Simulation summary

DFT (PBEsol) gives GaPd$_{2}$Y$_{2}$ (P4/mbm) a second-order elastic constant C$_{44}$ of 45.82 GPa, a polycrystalline Poisson's ratio ν (Hill average) of 0.364, a polycrystalline P-wave velocity of 4.232 km s⁻¹, a shear sound speed (polycrystalline) of 1.959 km s⁻¹ and a Debye temperature from elastic constants of 240.5 K.